When Ni2PdSc3 (P4/mmm, no. 123) is calculated with DFT-r2SCAN, the density of states within about 0.2 eV of the Fermi level is 0.582 states/eV per atom, the Drude plasma energy (mean over directions) is 6.136 eV, the Drude plasma energy (in the basal plane) is 6.121 eV, the Drude plasma energy (along c) is 6.166 eV, the resistivity times mean free path, ρλ (mean over directions) is 8.253 10⁻¹⁶ Ω m² and the resistivity times mean free path, ρλ (in the basal plane) is 8.086 10⁻¹⁶ Ω m².
When AlFe2MoN (P4/mmm, no. 123) is calculated with r²SCAN+rVV10, the density of states within about 0.2 eV of the Fermi level is 0.423 states/eV per atom, the spin polarisation near the Fermi level is -83.74 % and the largest spin moment on one atom is 2.278 μB.